1. Zr2MoPd in P4/mmm: DFT-PBEsol E_form -0.4 eV atom⁻¹
2. AgBiSTe in R3m: DFT-PBEsol E_form -0.2 eV atom⁻¹
3. MgAl2Se4 in P-42m: r2SCAN+D3(BJ) E_form -1.1 eV atom⁻¹
4. HfAu4Al in Cmmm: PET-MAD-S 1.6 (machine-learned potential) E_form -0.5 eV atom⁻¹
5. IrInS in Pmn21: DFT-r2SCAN E_form -0.4 eV atom⁻¹
6. Y2InCu3 in P4mm: DFT-HSE06 (remark: doubtful: it includes the strain energy of another functional's geometry) E_form -0.2 eV atom⁻¹
7. Pt3InSb in P-6m2: r2SCAN+rVV10 E_form -0.3 eV atom⁻¹
8. Mg2ZnO3 in C2/c: optB86b-vdW (remark: doubtful: it includes the strain energy of another functional's geometry) E_form -2.5 eV atom⁻¹
9. ordered AgI0.25Cl0.25Br0.5 in I-4: DFT-PBEsol E_form -0.4 eV atom⁻¹
10. Mg2ZnBe3As3H3 in R3: PET-OMat-S (machine-learned potential) E_form -0.1 eV atom⁻¹
11. NaIn3Sb2Te2 in P-4m2: optB86b-vdW E_form -0.3 eV atom⁻¹
12. Cs2TaOCl5 in I4mm: TM E_form -2.0 eV atom⁻¹
13. Sr2CdSi in Amm2: r2SCAN-L E_form -0.3 eV atom⁻¹
14. Ti4CoAg in P4/mmm: rMS-RPBEl E_form -0.2 eV atom⁻¹
15. ordered Rb0.5K0.5Cl in Fm-3m: PET-MAD-S 1.6 (machine-learned potential) E_form -2.2 eV atom⁻¹
16. H2AlCoO4 in Cm: DFT (LDA) (remark: doubtful: it includes the strain energy of another functional's geometry) E_form -2.0 eV atom⁻¹
17. Ba2IrBiO6 in P-1: optB86b-vdW (remark: doubtful: it includes the strain energy of another functional's geometry) E_form -2.0 eV atom⁻¹
18. SrPdCl6 in R-3m: DFT-PBEsol E_form -1.2 eV atom⁻¹
19. Na3Ag2AuC6 in C2/m: DFT-PBEsol E_form 0.4 eV atom⁻¹
20. MgLaNi2As2 in P-3m1: r2SCAN+rVV10 E_form -0.9 eV atom⁻¹
21. MgZnSiS4 in Imma: PET-OMat-S (machine-learned potential) E_form -0.7 eV atom⁻¹
22. SrPd2Ga3 in P6/mmm: DFT (LDA) E_form -0.7 eV atom⁻¹
23. In5N2PSbAs in Cm: DFT-r2SCAN E_form -0.1 eV atom⁻¹
24. MgSrCu2 in P6_3/mmc: DFT-r2SCAN E_form -0.1 eV atom⁻¹
25. Pb3ZnSTe3 in R3m: TPSS (remark: doubtful: it includes the strain energy of another functional's geometry) E_form -0.4 eV atom⁻¹
26. WPtS2Se2 in C2/m: rVV10 E_form -0.3 eV atom⁻¹
27. K4CdAs2 in R-3m: DFT-PBEsol E_form -0.4 eV atom⁻¹
28. Ti5Cr in Cmmm: DFT-r2SCAN E_form 0.1 eV atom⁻¹
29. PtMoTe4 in P-6m2: r2SCAN+rVV10 E_form -0.2 eV atom⁻¹
30. LaScN2 in P3m1: DFT-PBEsol E_form -1.5 eV atom⁻¹
31. MoNi2Ga in P4/mmm: BEEF-vdW E_form -0.2 eV atom⁻¹
32. As3AlN4 in R3m: DFT-r2SCAN E_form 0.2 eV atom⁻¹